Calculated properties

compound	symmetry	case	method	remark	heat of solution from its element [eV]
CdI2-type TiTe2	-	isolated Se impurity	r²SCAN+rVV10	it replaces Te; with a chemical potential of -0.6 eV for the replaced atom	-1.27
L12 ScAl3	Pm-3m	isolated Ru impurity	DFT (r2SCAN)	it replaces Al; with a chemical potential of -0.33 eV for the replaced atom	-0.86
LaRh2Ge2	I4/mmm	dilute Ir solute	DFT (r2SCAN)	it replaces Rh; with a chemical potential of -1.11 eV for the replaced atom	-0.88
Sc3In	Pm-3m	dilute Cu solute	DFT (r2SCAN)	it replaces In; with a chemical potential of -1.46 eV for the replaced atom	0.38
half-Heusler CaAuBi	-	isolated Mo impurity	r²SCAN+rVV10	it replaces Ca; with a chemical potential of -2.34 eV for the replaced atom	2.74
Sc6In2O	Fm-3m	isolated Co impurity	DFT (r2SCAN)	it replaces In; with a chemical potential of -1.53 eV for the replaced atom	0.29
B1 ScSe	-	isolated Mn impurity	DFT (r2SCAN)	it replaces Se; with a chemical potential of -3.57 eV for the replaced atom	0.43
NiSi	Pmmn	isolated P impurity	DFT (r2SCAN)	it replaces Si; with a chemical potential of -0.16 eV for the replaced atom	0.42